{"compound": "bare CoSi2(111) slab whose topmost trilayer is Si–Co–Si", "system": "surface Co atom (bonded to 6 Si, and to Cl and W of the adsorbate; 0.5 Å below the adsorbate-free surface's top heavy atom) beside reacted WOCl4 (split into Cl2OW (on Co and Si), Cl (on Si) and Cl (on Co and Si)), 0.91 nm⁻² coverage", "method": "r2SCAN ΔSCF on r2SCAN+rVV10 geometries", "remark": "its lab check passed, but had no case like this; its calibration, in a metal, may not carry over; other products may be lower", "binding energy of the Co 2p3/2 photoemission line (zero at the Fermi level, calibrated using one measured line) [eV]": 778.23}
{"compound": "uncovered (0001) face of cobalt", "system": "surface Co atom (bonded to 9 Co, and to Cl and Mo of the adsorbate; 0.1 Å above the adsorbate-free surface's top heavy atom; one of 2 alike) beside the adsorbed product of the step MoCl3* → MoCl2* + Cl* (earlier: MoCl5 dissociates at its bond to Cl, then the fragment gives Cl to the face), 1.19 nm⁻² coverage", "method": "RPBE ΔSCF on r2SCAN+rVV10 geometries", "remark": "its lab check passed, but had no case like this; its calibration, in a metal, may not carry over; the product may have lower forms; about the mean of a spin-split line", "binding energy of the Co 2p3/2 photoemission line (zero at the Fermi level, calibrated using one measured line) [eV]": 778.14}